First-principles data

| Compound | Space group | Case | Functional | Volume [Å³/atom] |
|---|---|---|---|---|
| W2SSe3 | P3m1 | - | PBE+D3(BJ) | 19.2 |
| TiSi2N4 | Pm | at 10 GPa | GGA-PBEsol | 10.7 |